Computed values

With PBE+D3(BJ), we obtain for ordered Ga0.5Al1.5O3 (space group R-3) (R-3 order with 50% unlike pairs) (remark: doubtful: it includes the strain energy of another functional's geometry) an energy relative to the R3 order of 3.102 meV/atom.